Simulation summary

According to GGA-PBEsol, Y2Al5N7 (space group R-3m) has a mass density of 4.881 g/cm3, a mean nearest-neighbor separation of 2.121 Å, a lattice constant a of 3.049 Å, a cell parameter along the c axis of 52.08 Å and an avg. NN distance at the Al site (6 neighbors) of 2.097 Å. According to GGA-PBEsol, Ba2 O9 Ru3 Sr1 (space group P4/mmm, no. 123) has a mass density of 7.202 g/cm3, a mean nearest-neighbor separation of 2.135 Å, a lattice constant a of 3.966 Å, a cell parameter along the c axis of 11.87 Å and an avg. NN distance at the Ru site (6 neighbors) of 1.982 Å.